Simulation summary

crystal; symmetry; theory; calculated band-gap energy [eV]
Zn₂CuRu; P4/mmm, no. 123; DFT (PBEsol); 0.00